First-principles data

r2SCAN+rVV10 gives SrAg3Al2 (#191) (uniaxial [0001] strain of +3%) (remark: doubtful) an energy relative to the unstrained cell of 5.521 meV/atom.
MACE-MPA-0 (machine-learned potential) gives Co5Ni2Si2Ge2 (#156) (uniaxial [11-20] strain of -1%) an energy relative to the unstrained cell of 0.587 meV/atom and a uniaxial stress, positive in tension of -1.566 GPa.
DFT-r2SCAN gives Zr2InN (#194) (+1.6% isotropic strain within the (0001) plane) (remark: doubtful) an energy relative to the unstrained cell of 6.527 meV/atom.
optPBE-vdW gives Ga4Al2As3Bi3 (#156) (+3.6% [11-20]/[0001] shear strain) an energy relative to the unstrained cell of 2.628 meV/atom and a shear stress of 0.796 GPa.
DFT-PBEsol gives Al4SnSiTe2 (I-4) (+2% biaxial strain in the (001) plane) an energy relative to the unstrained cell of 4.929 meV/atom and a mean in-plane stress, positive in tension of 1.406 GPa.
MACE-MPA-0 (machine-learned potential) gives Sc4CoCu3 (#123) ((001) biaxial strain, ε_∥ = -3.6%, ε_⊥ = 0) an energy relative to the unstrained cell of 29.48 meV/atom and a mean in-plane stress, positive in tension of -8.458 GPa.
DFT (LDA) predicts that 1T-HfSe2 (P-3m1) (+3% uniaxial strain along [1-100]) has an energy relative to the unstrained cell of 7.731 meV/atom and a uniaxial stress, positive in tension of 3.577 GPa.
MACE-MPA-0 (machine-learned potential) predicts that Co4NiVS8 (#160) (+2% isotropic strain within the (0001) plane) has an energy relative to the unstrained cell of 6.608 meV/atom and a mean in-plane stress, positive in tension of 3.519 GPa.
MACE-MPA-0 (machine-learned potential) gives InAl3Sb2As2 (R3m) (-2.25% biaxial strain in the (0001) plane, other dimensions held) an energy relative to the unstrained cell of 11.23 meV/atom and a mean in-plane stress, positive in tension of -3.049 GPa.
DFT-PBEsol predicts that NiAg5In4 (C2/m) (+1.2% biaxial strain in the (001) plane) (remark: doubtful) has an energy relative to the unstrained cell of 1.892 meV/atom.
PET-OMAD-S (machine-learned potential) gives NbWC2 (#25) (uniaxial [100] strain of +2%) an energy relative to the unstrained cell of 7.804 meV/atom and a uniaxial stress, positive in tension of 11.56 GPa.
PET-OMat-S (machine-learned potential) gives Cr3PtAu4 (#10) (uniaxial [100] strain of -1.2%) an energy relative to the unstrained cell of 1.955 meV/atom and a uniaxial stress, positive in tension of -2.655 GPa.
CHGNet 0.3.0 (machine-learned potential) predicts that K2NiF4-type Ca2GeO4 (#139) (-0.75% isotropic strain within the (100) plane) has an energy relative to the unstrained cell of 1.131 meV/atom and a mean in-plane stress, positive in tension of -2.039 GPa.
PET-OMat-S (machine-learned potential) predicts that MoMnAs (P4/nmm) (-3% uniaxial strain along [100]) has an energy relative to the unstrained cell of 1.603 meV/atom and a uniaxial stress, positive in tension of -1.060 GPa.
GAM gives Hg4ZnSe4Te (#44) (+2% isotropic strain within the (001) plane) an energy relative to the unstrained cell of 2.677 meV/atom and a mean in-plane stress, positive in tension of 0.712 GPa.
DFT-PBEsol predicts that CsSnBr3 (#127) ((001) biaxial strain, ε_∥ = +3%, ε_⊥ = 0) has an energy relative to the unstrained cell of 8.845 meV/atom and a mean in-plane stress, positive in tension of 1.216 GPa.
r2SCAN+D3(BJ) predicts that ZrAs2O6F2 (#164) (uniaxial [0001] strain of +2.4%) (remark: doubtful: it relaxed to a cell whose proportions differ from the given one's by over 8%) has an energy relative to the unstrained cell of -0.214 meV/atom and a uniaxial stress, positive in tension of 0.209 GPa.
PET-OMat-S (machine-learned potential) gives cubic Laves phase UAl2 (uniaxial [001] strain of +1.6%) an energy relative to the unstrained cell of 2.781 meV/atom and a uniaxial stress, positive in tension of 2.860 GPa.
PET-OMat-S (machine-learned potential) predicts that Pb2CoTeO6 (#148) (uniaxial [0001] strain of +3.6%) has an energy relative to the unstrained cell of 7.202 meV/atom and a uniaxial stress, positive in tension of 4.383 GPa.
DFT-r2SCAN predicts that Ag3CuSe2 (R32) (-1.5% biaxial strain in the (11-20) plane, other dimensions held) has an energy relative to the unstrained cell of 4.742 meV/atom and a mean in-plane stress, positive in tension of -2.502 GPa.
DFT-r2SCAN gives TiSiC2 (#186) (+1.5% [11-20] uniaxial strain, lateral dimensions fixed) an energy relative to the unstrained cell of 2.761 meV/atom and a uniaxial stress, positive in tension of 5.101 GPa.
SevenNet-0+D3(BJ) (machine-learned potential) predicts that InSiTe3 (#162) (+3% [11-20]/[1-100] shear strain) has an energy relative to the unstrained cell of 0.957 meV/atom and a shear stress of 0.342 GPa.
DFT-HSE06 gives LaY2O4 (#63) ((001) biaxial strain, ε_∥ = +1.5%, ε_⊥ = 0) an energy relative to the unstrained cell of 7.194 meV/atom and a mean in-plane stress, positive in tension of 5.093 GPa.
DFT-r2SCAN gives Mg2Cd3ZnS6 (#10) (uniaxial [001] strain of -1%) an energy relative to the unstrained cell of 0.706 meV/atom and a uniaxial stress, positive in tension of -0.965 GPa.